DFT results

r2SCAN+SOC run on cubic TiTaNbIr(110) slab in F-43m, 6.7 Å thick film finished: density of states within about 0.2 eV of the Fermi level = 1.039 states/eV per atom